First-principles data

* orthorhombic Ca₄Pd₃Zn (Pmm2): r²SCAN density ρ 4.669 g cm⁻³, ⟨dNN⟩ 2.834 Å, a 4.091 Å, unit cell dimension b 4.336 Å, lattice constant c 10.92 Å, avg. NN distance at the Pd site (2 neighbors) 2.682 Å
* orthorhombic Cd₂HfN₄Zr (Cmmm): HSE (remark: doubtful: it includes the strain energy of another functional's geometry) configurational energy (P2/m ordering taken as zero) 246.7 meV atom⁻¹
* Co2Sn3 (C2/m): r²SCAN shortest distance between tin and a neighbouring atom 2.393 Å
* LaZrNbO6 (P-31c), on the lattice of LaTiNbO6: TM computed VBM–CBM gap 3.81 eV
* monoclinic Ge₂Ni₃Si₂Zr (Pm), [010]–[100] shear strain: +1.8%: SevenNet-l3i5 (machine-learned potential) strain energy Es 0.689 meV atom⁻¹, shear stress τ 0.834 GPa
* tetragonal CoH₅Sr₂ (I4mm): GGA-PBEsol lowest zone-centre optic mode frequency (negative when imaginary) 131.2 cm^-1
* tetragonal CeIn₂Li₄Y (P4/mmm): MACE-MPA-0 (machine-learned potential) Voigt–Reuss–Hill shear modulus 33.87 GPa, aggregate Young's modulus Y (VRH) 82.03 GPa, elastic modulus C11 94.83 GPa, elastic modulus C12 19.22 GPa, elastic modulus C13 28.31 GPa, elastic modulus C33 84.08 GPa
* orthorhombic Pd₅Sn (Pmmn), lattice fixed to that of Pd₅Al: PET-OMAD-S (machine-learned potential) incompressibility 239 GPa
* orthorhombic Mn₂Sc₂Ta (Cmmm): HSE (remark: doubtful: it relaxed to a cell whose proportions differ from the given one's by over 8%) volume per atom 20.8 Å^3/atom
* beta-diniobium carbide, [11-20]–[1-100] shear strain: +1.12%: PET-OMat-S (machine-learned potential) strain energy Es 0.387 meV atom⁻¹, shear stress τ 0.881 GPa
* KSbF6 (R-3), on the lattice of KUF6: GGA-PBEsol (remark: doubtful; without LO-TO splitting) ω_max(Γ) 610 cm^-1
* orthorhombic Nb₁₁Ru (Immm), +3% [010] uniaxial strain: GFN1-xTB (tight binding) volume per atom 18.6 Å^3/atom
* tetragonal strontium tungstate (I4₁/amd): G0W0+BSE ground-state direct-exciton binding energy 2.092 eV, optical gap (lowest bright exciton) 5.570 eV, 589 nm refractive index with excitonic contributions included 1.760 [lab value: SrWO4 (scheelite, I41/a): refractive index = 1.9157 (single crystal, at 435.8 nm, along c, minimum deviation prism)]
* tetragonal Ag₂NiPd₉ (P4/mmm), -2% equibiaxial strain in (001): GGA-PBEsol (remark: doubtful: the k-mesh, or the interpolation on it, may be too coarse) net spin moment 0.11 μB per atom
* orthorhombic Bi₂Ca₄O₂Pb (Pmm2): TPSSh computed VBM–CBM gap 1.02 eV
* monoclinic Ag₄Bi (C2/m): MS-PBEl computed VBM–CBM gap 0.00 eV
* orthorhombic InO₃Sb (Pnma): mBJ computed minimum direct band gap 3.034 eV
* orthorhombic AgCu₄Pt₃ (Pmm2): DFT-LDA density of states within about 0.2 eV of the Fermi energy 0.491 states/eV per atom
* rhombohedral La₅Sb₈Y₃ (R-3m), +0.75% equibiaxial strain in (0001): r²SCAN perpendicular strain ε⊥ along the (0001) normal -0.672 %
* HP3-silicon disulfide, P = 1.5 GPa: MS1 computed VBM–CBM gap 3.68 eV
* tetragonal CsPSr (P4/nmm), lattice fixed to that of CsCaP: HSE ⟨dNN⟩ 3.144 Å, avg. NN distance at the Sr site (4 neighbors) 2.995 Å
* rhombohedral BaCa₂Cu₂Ga₂ (R-3m): GGA-PBEsol computed VBM–CBM gap 0.00 eV
* monoclinic CsS₈Y₅ (C2/m), biaxially strained by -3.6% in the (001) plane, cell otherwise fixed: HSE computed minimum direct band gap 3.047 eV
* CaCo2O3 (Cmmm): r²SCAN+rVV10 density of states within about 0.2 eV of the Fermi energy 0.422 states/eV per atom, near-EF spin polarization -39.40 %, max. atomic spin moment ms 1.645 μ_B